Au1 Ba2 In3 in Cm, no. 8, +3% biaxial strain in the (001) plane, other dimensions held by DFT-PBEsol -> lowest optical phonon at the zone centre (negative if imaginary) 38.36 cm⁻¹
Zn2SiGeSe6 in R3, +1.5% uniaxial strain along [0001], other dimensions held by r2SCAN+D3(BJ) -> lowest optical phonon at the zone centre (negative if imaginary) 63.91 cm⁻¹
Pb2 S1 Se1 in I41/amd, no. 141, at 2 GPa by DFT-PBEsol -> lowest optical phonon at the zone centre (negative if imaginary) 37.13 cm⁻¹
Co3 Ta1 in Pmmn, no. 59 by DFT (r2SCAN) -> lowest optical phonon at the zone centre (negative if imaginary) 104.2 cm⁻¹
Mg2Zn3Te5 in I-4m2 by DFT (r2SCAN) -> lowest optical phonon at the zone centre (negative if imaginary) 35.03 cm⁻¹, mean electronic relative permittivity 6.545, long-wavelength refractive index (mean over directions) 2.558, birefringence (extraordinary less ordinary index) -0.037
Zn2STe in R3m, +3.6% shear strain between [0001] and [1-100] by PET-OMat-S (machine-learned potential) -> lowest optical phonon at the zone centre (negative if imaginary) 33.99 cm⁻¹
Ta3Cu2 in I4/mmm by hybrid DFT (HSE06) -> lowest optical phonon at the zone centre (negative if imaginary) 97.28 cm⁻¹
Ti2 V3 in Fmmm, no. 69 by DFT (r2SCAN) -> lowest optical phonon at the zone centre (negative if imaginary) -27.24 cm⁻¹
Bi1 Ga1 In1 N1 in Pmn21, no. 31 by PET-OMat-S (machine-learned potential) -> lowest optical phonon at the zone centre (negative if imaginary) 37.35 cm⁻¹
Cu2 S1 Se3 Sn1 Zn1 in Cm, no. 8, on the lattice of Cu2CdSnSe3S by PET-OMat-S (machine-learned potential) -> lowest optical phonon at the zone centre (negative if imaginary) 60.96 cm⁻¹
Ge3Si2C in P3m1, -0.5% biaxial strain in the (10-10) plane by SevenNet-0 (machine-learned potential) -> lowest optical phonon at the zone centre (negative if imaginary) 71.33 cm⁻¹
NaBC in P63/mmc, +3% biaxial strain in the (0001) plane, other dimensions held by r2SCAN+D3(BJ)-ATM -> lowest optical phonon at the zone centre (negative if imaginary) 161.5 cm⁻¹, mean electronic relative permittivity 8.033, long-wavelength refractive index (mean over directions) 2.834